- Ba2 Ga1 Sr1 (P4/mmm), (110) surface plane, 8.7 Å film: DFT (PBEsol) surface energy 0.44 J/m2
- Al1 Ir1 Mg1 Rh1 (F-43m), (110) surface plane, 8.5 Å film: HSE06 hybrid DFT (remark: doubtful: it includes the strain energy of another functional's geometry) surface energy 2.20 J/m2
- Ag3 Al3 Co1 (R3m), (11-20) surface plane, 5.7 Å film: DFT (PBEsol) surface energy 1.15 J/m2
- Ca1 P1 Ru1 (P4/nmm), (101) surface plane, 10.4 Å film: r2SCAN meta-GGA (remark: doubtful: the cells may differ in a second way, such as a distortion that only some of them made, so their differences needn't come from the stated change) surface energy 1.09 J/m2
- Hf2 Ir1 Si2 (Immm), (100) surface plane, 5.6 Å film: TM (remark: doubtful: it includes the strain energy of another functional's geometry) surface energy 2.85 J/m2
- Cu2 Se3 Si1 (Imm2), (100) surface plane, 11.7 Å film: DFT-LDA (remark: doubtful: it includes the strain energy of another functional's geometry) surface energy 0.38 J/m2
- BaCu4As2 (R-3m), (10-10) surface, 6.0 Å film: PET-OMAD-S (machine-learned potential) surface energy 0.85 J/m2
- Cd1 K2 P2 Rb2 (R-3m), (11-20) surface plane, 11.6 Å film: MACE-MPA-0 (machine-learned potential) surface energy 0.22 J/m2
- Au1 Mg4 Pd1 Pt2 (R-3m), (10-10) surface plane, 5.2 Å film: r2SCAN+SOC (remark: doubtful: it includes the strain energy of another functional's geometry) surface energy 1.35 J/m2
- Cs3GaF6 (R-3), (11-20) surface, 10.1 Å film: r2SCAN+SOC (remark: doubtful: it includes the strain energy of another functional's geometry) surface energy 0.29 J/m2
- Ag3 Al1 (R-3m), (11-20) surface plane, 4.3 Å film: SG4 (remark: doubtful: it includes the strain energy of another functional's geometry) surface energy 1.26 J/m2
- Au1 In1 Sb1 (P3m1), (11-20) surface plane, 6.1 Å film: HSE06 hybrid DFT (remark: doubtful: it includes the strain energy of another functional's geometry) surface energy 0.44 J/m2
- O4 Si1 Ti1 (P6_3mc), (10-10) surface plane, 4.8 Å film: MACE-MPA-0 (machine-learned potential) surface energy 1.14 J/m2
- CaP4 (P21/c), (010) surface, 12.9 Å film: DFT (PBEsol) surface energy 0.79 J/m2
- As1 B4 P3 (P3m1), (11-20) surface plane, 6.5 Å film: DFT (PBEsol) surface energy 1.67 J/m2
- Cd1 Pb5 S6 (P-3m1), (10-10) surface plane, 7.1 Å film: PET-MAD-S 1.6 (machine-learned potential) surface energy 0.40 J/m2
- Br3 Cd1 Tl1 (Pnma), (010) surface plane, 6.1 Å film: r2SCAN meta-GGA surface energy 0.21 J/m2
- Ir1 Np1 Sn1 (P-62m), (10-10) surface plane, 6.3 Å film: optPBE-vdW (remark: doubtful: it includes the strain energy of another functional's geometry) surface energy 1.38 J/m2
- Co3 Ni2 (R-3m), (11-20) surface plane, 6.1 Å film: DFT (PBEsol) surface energy 2.84 J/m2
- ordered Hf0.5Zr1.5S3 (C2/m), (010) surface plane, 5.3 Å film: r2SCAN meta-GGA surface energy 0.65 J/m2
- Y2ScRh3 (Cmmm), (100) surface, 9.4 Å film: HISS (remark: doubtful: it includes the strain energy of another functional's geometry) surface energy 1.54 J/m2
- MgSnPAs (Cc), (010) surface, 8.5 Å film: DFT (PBEsol) surface energy 0.67 J/m2
- Ba5 Ca1 (P-62m), (10-10) surface plane, 6.4 Å film: HSE06 hybrid DFT (remark: doubtful: it includes the strain energy of another functional's geometry) surface energy 0.31 J/m2
- Pd5 Pt2 (C2/m), (001) surface plane, 6.1 Å film: DFT (PBEsol) surface energy 2.03 J/m2